Calculated properties

We ran DFT-PBEsol on SrMg6Al2 [P4/mmm] and found that its B0 is 40 GPa.
When Zn2PbO4 [Fd-3m] is calculated with SevenNet-0 (machine-learned potential), the B0 is 133 GPa.
We ran PET-OMat-S (machine-learned potential) on barium cadmium telluride (Ba₄CdTe₅) [I4/mmm] and found that its B0 is 28 GPa.
When LaNO₂Y₂ [P-3m1] is calculated with MACE-MPA-0 (machine-learned potential), the B0 is 137 GPa.